Rh in the Mo Σ17 (530)[001] symmetric tilt GB (bcc) (substituting for Mo 0.5 Å from the boundary plane, one solute atom per 0.87 nm²) was studied in r²SCAN (remark: this method missed its lab check), where its E_seg relative to a substitutional site in bulk Mo (negative if bound) equals -1.37 eV.